r2SCAN meta-GGA run on KNaO4Zn3 (Cm) finished: cell length a = 11.80 Å, lattice parameter b = 3.365 Å, length of lattice vector c = 8.338 Å
r2SCAN meta-GGA run on cubic AlLaO3 (Pm-3m) finished: cell length a = 3.784 Å, ρ = 6.556 g cm⁻³, nearest-neighbor distance averaged over all atoms = 2.049 Å, mean nearest-neighbour (NN) distance of lanthanum for a coordination number of 12 = 2.676 Å [expt.: a = 3.791 Å (cubic perovskite); AlLaO3 (perovskite, R-3c): density 6.532 g/cm³ (from unit-cell volume)]
r2SCAN meta-GGA run on Mg3RuZn8 (P3m1), Cd substituting for Mg (CdMg) (next to 1 Mg, 3 Ru and 12 Zn), on 1 of 9 sublattice sites finished: cell length a = 5.059 Å, length of lattice vector c = 8.121 Å, ⟨d_NN⟩ (dopant site, 16-fold coordination) = 2.971 Å, change in average atomic volume = 0.279 %
r2SCAN+rVV10 run on ordered Sn0.5Ge0.5In2Te4 (C2/m) finished: cell length a = 27.37 Å, lattice parameter b = 4.285 Å, length of lattice vector c = 7.387 Å, ρ = 6.434 g cm⁻³, nearest-neighbor distance averaged over all atoms = 2.920 Å, β (conventional cell) = 95.17 degrees
r2SCAN meta-GGA run on B2TiW (Amm2) finished: cell length a = 3.071 Å, lattice parameter b = 3.171 Å, length of lattice vector c = 8.408 Å
DFT (PBEsol) run on Hf3Zr2V3N8 (R3m), C substituting for N (site 3 of 8), 4.17% C (remark: doubtful: the cells may differ in a second way, such as a distortion that only some of them made, so their differences needn't come from the stated change) finished: cell length a = 3.118 Å, length of lattice vector c = 59.82 Å, ⟨d_NN⟩ (dopant site, 6-fold coordination) = 2.102 Å, change in average atomic volume = 0.516 %
r2SCAN+D3(BJ) run on AgCl4 (C2/m) finished: cell length a = 7.065 Å, length of lattice vector c = 6.276 Å, ρ = 3.003 g cm⁻³, nearest-neighbor distance averaged over all atoms = 2.250 Å, β (conventional cell) = 106.9 degrees, mean nearest-neighbour (NN) distance of silver for a coordination number of 4 = 2.434 Å
r2SCAN meta-GGA run on ordered SnSi1.5Ge0.5C2 (Imm2) finished: cell length a = 3.237 Å, lattice parameter b = 3.439 Å, length of lattice vector c = 25.55 Å, ρ = 5.165 g cm⁻³, nearest-neighbor distance averaged over all atoms = 2.005 Å, closest atom–atom distance = 1.903 Å
r2SCAN meta-GGA run on AuBiK2 (Cmcm), Zn substituting for Au (ZnAu), x_Zn = 25% finished: cell length a = 10.69 Å, lattice parameter b = 8.251 Å, length of lattice vector c = 6.389 Å, ⟨d_NN⟩ (dopant site, 2-fold coordination) = 2.686 Å, change in average atomic volume = -0.789 %
r2SCAN meta-GGA run on BaRu2Ge2 (Fddd) finished: cell length a = 6.482 Å, lattice parameter b = 10.57 Å, length of lattice vector c = 12.60 Å
r2SCAN meta-GGA run on RhPdAs (P-62m) finished: cell length a = 6.446 Å, length of lattice vector c = 3.717 Å, ρ = 10.59 g cm⁻³, nearest-neighbor distance averaged over all atoms = 2.469 Å, closest atom–atom distance = 2.405 Å
r2SCAN meta-GGA run on Al6HfMgN8 (C2/m) finished: cell length a = 19.22 Å, lattice parameter b = 2.943 Å, length of lattice vector c = 5.057 Å
r2SCAN meta-GGA run on Al7Nb6 (R-3m), Co substituting for Al (CoAl) (6-fold site), on 1 of 28 sublattice sites finished: cell length a = 5.163 Å, length of lattice vector c = 27.26 Å, ⟨d_NN⟩ (dopant site, 6-fold coordination) = 2.441 Å, change in average atomic volume = -0.781 %
r2SCAN meta-GGA run on CuLaMg4 (P-62m), Ag substituting for Mg (AgMg) (next to 2 Cu, 2 La and 8 Mg), on 1 of 24 sublattice sites finished: cell length a = 10.32 Å, length of lattice vector c = 4.502 Å, ⟨d_NN⟩ (dopant site, 12-fold coordination) = 3.079 Å, change in average atomic volume = -0.866 %
HSE06 hybrid DFT run on m-O2Zr, Si substituting for O (SiO) (3-fold site), on 1 of 16 sublattice sites finished: cell length a = 5.207 Å, lattice parameter b = 5.295 Å, length of lattice vector c = 5.324 Å, ⟨d_NN⟩ (dopant site, 3-fold coordination) = 2.287 Å, change in average atomic volume = 2.893 %
r2SCAN meta-GGA run on ilmenite-type GeO3Zn (R-3), Zr substituting for Zn (ZrZn), on 1 of 8 sublattice sites finished: cell length a = 5.044 Å, length of lattice vector c = 14.08 Å, ⟨d_NN⟩ (dopant site, 3-fold coordination) = 2.105 Å, change in average atomic volume = 4.338 %